First-principles data

ωB97M-V//r²SCAN+rVV10 run on CF4 on clean hexagonal La2O3(0001), molecularly adsorbed at 0.83 per nm² (remark: not checked against measurements) finished: ΔE_ads (negative means binding) = -0.27 eV
r2SCAN meta-GGA run on θ-Al2O3, fluorine-fluorine pair (F_O–F_O), ground-state structure at each charge state q (remark: not checked against measurements) finished: V_rel (q = -1, EF = VBM) = 9.1 Å3, Ω_rel for q = -1 with EF at the conduction-band minimum = 1.9 Å3
r²SCAN+rVV10 run on a-GeS2, one NH3 molecule, most stable site in a single supercell, center 2.55 Å from the nearest unperturbed host atom, shortest guest–host distance d(N–Ge) = 2.00 Å, static (remark: a learned potential made the glass) finished: harmonic vibrational frequency of the guest's highest mode with the glass atoms frozen = 3390 cm-1, ω_harm of the guest (2nd highest mode, fixed host) = 3280 cm-1, guest harm. vib. freq. (3rd highest, glass fixed) = 3100 cm-1, ω_harm of the guest (4th highest mode, fixed host) = 1590 cm-1, ω_harm of the guest (5th highest mode, fixed host) = 1540 cm-1, ω_harm of the guest (6th highest mode, fixed host) = 1330 cm-1
r²SCAN+rVV10 run on H-saturated Si(100)-2×1 (two H per dimer, one on each Si), band of the skeletal bend at C bonded to three C and Hf (mixed with the skeletal bend at CH bonded to two C and Hf; the higher in wavenumber of 2 such; 2 modes per cell) at the reacting site after the step Si-H* + Hf(MeCp)2Me(OMe) → Si-Hf(MeCp)2(OMe)* + CH4, cell area 1.2 nm² (remark: the product may have lower forms) finished: contribution of the assigned motion to the band = 52 %